First-principles data

| Formula | Symmetry | System | Theory | Remark | Result |
|---|---|---|---|---|---|
| aqueous HF$_{2}$⁻ cleaving the Si-Si bond of Si(NH$_{2}$)$_{3}$-SiH$_{3}$ (silicon-rich nitride, cluster model) | - | with 3 extra explicit water molecules and 1 M etchant, via an associative route | PBE0-D3(BJ)/SMD//B3LYP-D4 | this method missed its lab check | Gibbs energy change ΔG for forming the prereaction complex from the separated reactants at 25 °C 18.6 kJ mol⁻¹; relative Gibbs energy of TS1 (Si-F formation, 25 °C, separated reactants taken as zero) 35.2 kJ mol⁻¹; G(first intermediate, adduct) − G(separated reactants) at 25 °C -18.9 kJ mol⁻¹; ΔG(separated reactants → transition state 2) for forming the Si–F bond at 25 °C 50.5 kJ mol⁻¹; G$_{rel}$ of intermediate 2 (adduct, 25 °C, reference: reactants at infinite separation) 14.5 kJ mol⁻¹; Gibbs free energy of the Si–Si-cleavage TS3 relative to the free reactants at 25 °C 38.4 kJ mol⁻¹ |
| single Co adatom on Ta(110) with Mg in a quarter of its top layer | - | - | transition-state theory on r²SCAN+rVV10 | not checked against measurements; functionals disagree on its spin; the added element's arrangement is assumed | Γ$_{hop}$ per path in the easiest direction at 25 °C 1.1e-07 s⁻¹; Γ$_{hop}$ per path in the easiest direction at 100 °C 0.0010 s⁻¹; Γ$_{hop}$ per path in the easiest direction at 250 °C 33 s⁻¹; Γ$_{hop}$ per path in the easiest direction at 400 °C 10000 s⁻¹ |
| Si$_{0.5}$Ge$_{0.5}$(100) with OH-terminated Si and H-terminated Ge on every dimer, on alternate sides of the row | - | reaction O-H* + Ti(NMe2)4 → O-Ti(NMe2)3* + HNMe2 (first ligand exchange), periodic surface cell, 1.22 nm² | r²SCAN+rVV10 | one random arrangement of the alloy | R(H-N) in the transition-state geometry, new bond 1.32 Å; R(Ti-O) in the transition-state geometry, new bond 3.32 Å; TS bond length of the O–H bond that is cleaved 1.17 Å; TS bond length of the Ti–N bond that is cleaved 2.05 Å; lower bound on ν‡ (imaginary mode, absolute value) 513 cm⁻¹ |
| baddeleyite-type HfO$_{2}$ | - | strontium dopant on a hafnium site adjacent to a sulfur dopant on an oxygen site, most stable configuration of each charge state | DFT-r2SCAN | not checked against measurements | algebraically smallest eigenvalue of P$_{ij}$, the elastic dipole tensor, in the -2 charge state with E$_{F}$ at the valence-band edge (positive if the crystal expands) 10.3 eV; median eigenvalue of P$_{ij}$ for q = -2 and E$_{F}$ = E$_{v}$ (positive = lattice expansion) 29.4 eV; highest principal component of the elastic dipole tensor, P$_{max}$ (charge state -2, Fermi level at the valence band maximum, positive for expansion of the host) 40.6 eV |
| GaInO$_{4}$Zn | - | recoil event initiated on the oxygen sublattice, layered, Ga/Zn-ordered structure, axes b < a < c, bonded to 3 In and 1 Zn, 182-atom cell at 0 K, kicked along [-0.12 -1 0.98], 48° from pointing at a bonded neighbour, on a line that passes 0.6 Å from the Ga atom 4.5 Å ahead, one trajectory after a recoil of 15.7 eV | PBEsol on r²SCAN geometries | not checked against measurements; may be off, as a trajectory didn't conserve energy well | maximum potential energy along the trajectory relative to the perfect crystal 10.78 eV |
| bare Ge(100)-p(2×2) surface with asymmetric dimers | - | one impact of a neutral 50 eV Ar atom, 0° off normal, aimed 0.1 Å from the uppermost Ge, initial line of flight 0.10 Å from top Ge and 1.87 Å from Ge at depth 1.6 Å, T$_{sub}$ = 0 K, depth w.r.t. the uppermost host atom (+ below, − above) | r²SCAN molecular dynamics | one trajectory, not a mean | projectile–nearest-atom separation at 33.7 fs 3.05 Å; projectile–nearest-atom separation at 47.5 fs 3.77 Å; projectile–nearest-atom separation at 62 fs 4.30 Å |
| wurtzite AlN | P63mc | Be on Al's site next to Be on Al's site, charge -1, spin 1/2, about Cs symmetry, nucleus: Be with 3 N at 1.71 to 1.73 Å, part of the defect, 2.6 Å from the atom with the most spin | DD-PBE0 on HSE06 geometries | - | A$_{iso}$(⁹Be) 1.52 MHz; ⁹Be dipolar HFC constant A$_{dip}$ (A∥ = A$_{iso}$ + 2A_dip) -0.67 MHz; ⁹Be quadrupole coupling constant 2.00 MHz; net unpaired spin inside the atomic Voronoi polyhedron 0.013 electrons |
| polar orthorhombic (Pca21) Hf$_{0.5}$Zr$_{0.5}$O$_{2}$ with Y on 9.38% of the cation sites and V on 9.38% of the cation sites | - | mechanically free, single SQS configuration Hf$_{13}$Zr$_{13}$Y$_{3}$V$_{3}$O$_{64}$, uniform polarization flip, spacer layers turn polar and polar layers turn into spacers | DFT (LDA) | not checked against measurements; the polar phase is strongly distorted | E$_{reversed}$ − E$_{initial}$ (dopants fixed in place) 11.2 meV per formula unit; c-axis spontaneous polarization, half the polarization change on switching 47.3 μC cm⁻² |
| water-induced In–N bond scission in aqueous In(OH)$_{2}$(H$_{2}$O)-NHIn(OH)$_{2}$(H$_{2}$O) (a molecular model of InN) | - | 3 extra explicit H2O, pure water, hydrolysis reaction | LC-ωPBE-D3(BJ)/SMD//B3LYP-D4 | this method missed its lab check; the change with temperature is unreliable; the metal has fewer neighbors than in many solids, so may react far more easily than its film; the metal may hold too few waters; ωB97M-V's barriers on metals are below measured ones; forms with a further bridge, which can be much lower, were left out | log₁₀(k$_{TST}$/s⁻¹) per bond (pure H₂O, 80 °C) 4.3; log₁₀(k$_{TST}$/s⁻¹) per bond (pure H₂O, 160 °C) 5.7 |
| amorphous-phase GeSe$_{2}$ | - | one triplet O2 molecule, lowest-energy solute site in one amorphous cell, centred 3.32 Å from the nearest atom of the solute-free host, minimum solute–host separation r(O–Se) = 3.17 Å | rev-vdW-DF2 on r²SCAN+rVV10 geometries | not checked against measurements; a learned potential made the glass; the search can miss sites where the gas takes an electron or reacts | solution energy E$_{sol}$ (gas-phase reference, negative = bound) -0.23 eV |
| Nb/Ir(111) (single adatom, B step, triangular microfacet) | - | - | r²SCAN+rVV10 | the program warned about an electronic state | total-energy difference, adatom at the base of the step minus adatom on the terrace -0.988 eV |
| antipolar orthorhombic (Pbca) HfO2 with Ce on 12.5% of the cation sites | - | clamped to the polar phase's (001) plane at +2% biaxial strain, in its own lowest orientation, one quasi-random Hf28Ce4O64 cell | DFT (LDA) | not checked against measurements | computed E$_{gap}$ (counting any defect levels) 2.07 eV |
| substitutional Ti at a site 4.4 Å below the Ru(10$\bar{1}$1) surface | - | - | rev-vdW-DF2 | - | vertical position of Ti above the clean surface's outermost atoms -4.36 Å; Ti displacement from the ideal lattice site 0.02 Å; shortest d(Ti–Ru) 2.65 Å; q$_{Bader}$(Ti) 1.28 e; maximum atomic displacement d$_{max}$ in the host 0.03 Å |
| α-cristobalite SiO2(101) with 4.9 single silanols per nm² | - | reaction O-Y(C5H5)2* + H2O → O-Y(C5H5)(OH)* + CpH (co-reactant's ligand exchange; following O-H* + YCp3 → O-Y(C5H5)2* + CpH; the grafted Y is bonded to one O and one OH of the surface), 1.63 nm² cell | transition-state theory on rev-vdW-DF2//r²SCAN+rVV10 | r2SCAN+rVV10 missed its lab check on barriers; the products lie above the transition state | log10 of the barrier-crossing rate in s⁻¹ per vacant site from the gas phase at 200 °C and 1 Torr 3.6; log10 of the barrier-crossing rate in s⁻¹ per vacant site from the gas phase at 300 °C and 1 Torr 3.3; log10 of the barrier-crossing rate in s⁻¹ per vacant site from the gas phase at 400 °C and 1 Torr 3.1; log10 surface reaction rate constant (s⁻¹, from the adsorbed state, 100 °C) 2.0; log10 surface reaction rate constant (s⁻¹, from the adsorbed state, 200 °C) 3.9; log10 surface reaction rate constant (s⁻¹, from the adsorbed state, 300 °C) 5.2 |
| 4H-CSi | - | carbon interstitial adjacent to a gallium dopant on a silicon site, most stable configuration of each charge state | DD-r²SCAN | not checked against measurements | relaxation volume ΔV$_{rel}$ of the +1 charge state, Fermi energy at the valence band edge 14.8 Å^3; relaxation volume in charge state +1 with the Fermi level at the conduction band minimum 15.3 Å^3; dE_f/dε_∥ ((001) biaxial strain, tension positive, charge state +1, E$_{F}$ = E$_{VBM}$) -334 meV/%; strain sensitivity of the defect formation energy under [100] uniaxial tensile stress, signed minimum over orientations (q = +1, Fermi level at VBM) -138 meV/%; strain coefficient of the formation energy (tension positive) for uniaxial loading along [100] with free lateral relaxation, most positive over orientations, charge +1, Fermi level at E$_{V}$ -130 meV/% |
| rhombohedral BaTiO3 | R3m | interstitial H, with the pure elements as reservoirs | DFT-HSE06 | a lower state may be missing; not checked against measurements | formation energy with the Fermi level at midgap -0.28 eV |
| RhSi | Pnma, #62 | vacancy-assisted calcium migration, replacing silicon, paired with a silicon vacancy, b the shortest and c the longest axis | DFT-r2SCAN | not checked against measurements; an upper bound; activation energies built on it missed their lab check | migration barrier E$_{m}$ (∥ [010]) 1.96 eV; upper limit on the migration energy for diffusion in all three dimensions 2.56 eV; energy of the highest solute–vacancy exchange transition state above the lowest-energy solute–vacancy pair 0.52 eV |
| β-Si$_{3}$N$_{4}$(0001) surface with 6.0 NH$_{2}$ and 6.0 NH groups per nm² | - | surface N atom (bonded to 2 H and 2 Si; donating 2 H bonds to N; 1.4 Å below the adsorbate-free surface's top heavy atom) beside the adsorbed product of the step N-H* + TaCl5 → N-TaCl4* + HCl, adsorbed at an areal density of 0.67/nm² | r²SCAN+rVV10 | the product may have lower forms | length of the shortest nitrogen–hydrogen bond 1.04 Å; d$_{max}$(N–H) 1.05 Å; length of the shortest nitrogen–silicon bond 1.81 Å; d$_{max}$(N–Si) 1.83 Å; shortest H···N distance as hydrogen-bond donor 1.85 Å |
| bare WC(0001), ending in W | - | ordered monolayer of the thiol C8H18S (R-SH → RS* + ½ H2, R = octyl), 3.9 molecules per nm², 2 per cell | rev-vdW-DF2 | this kind of calculation missed its lab check | film thickness from the topmost atom of the uncoated substrate to the topmost atom of the monolayer, ignoring hydrogen 9.2 Å |
| α-In$_{2}$Se$_{3}$-type monolayer of Ga$_{2}$SSe$_{2}$ (Se-Ga-S-Ga-Se from the bottom) | - | in a form with both metals fourfold, on its own relaxed lattice | DFT-PBEsol | not checked against measurements | total-energy difference E − E(polar) 57.06 meV per 5-atom cell |
| O vacancy with added H and OH near the interface of HfO2/SiO2 on Si(001) | - | 0.1 Å deep in a-SiO$_{2}$ from interface 1 (top (001) surface of Si) | DFT-HSE06 | one site in one model | total spin moment in charge state +2 0.00 μ_B |
| CoSi2 | Fm-3m | cleavage through a sheet of As on Si sites in the (111) plane, fluorite-type structure, 2.05 As per nm² or 1 per 4 primitive cells of the plane, neutral cell, cut between atomic planes 1.53 Å apart, with Si outermost on both sides | DFT-r2SCAN | not checked against measurements | E$_{seg}$ per As atom (bulk → relaxed cleavage surface, negative values weaken cohesion) -1.41 eV; relative change in relaxed work of separation with respect to the pure crystal -13.8 %; relaxed W$_{sep}$ (total for the two surfaces) 2.89 J/m^2 |
| zinc-blende SiC (3C, F-43m) with 6.25% Be substitution on the Si sublattice (3.0×10²¹ dopants/cm³) | - | neutral impurities periodically arranged on sites of -43m symmetry, undoped crystal's r2SCAN cell dimensions, no spin-orbit interaction | TASK on r²SCAN geometries | not checked against measurements; another form is close in energy, and other methods may prefer it; the band is ill-defined at some k-points; the mass is rough, as the band is strongly mixed | band velocity at E$_{F}$ normalised to the undoped value after correction for band folding by the dopant array 0.92 |
| antipolar orthorhombic (Pbca) HfO2 with Al on 12.5% of the cation sites and compensating vacancies on 3.12% of the O sites | - | clamped to the polar phase's (111) plane at -2% biaxial strain, in its own lowest orientation, one quasi-random Hf28Al4O62 cell | r²SCAN+rVV10 | - | volume per cation 31.76 Å^3; average in-plane stress (positive = tensile, negative = compressive) -3.9 GPa |